rev-vdW-DF2 predicts that HCHO on C6H6-precovered Mo(110) (1.7 C6H6/nm²) (1.75 nm² cell) (remark: this method missed its lab check on clean surfaces; the clean surface's cell may differ in width) has an E_ads − E_ads(clean surface), positive if weaker of 0.00 eV.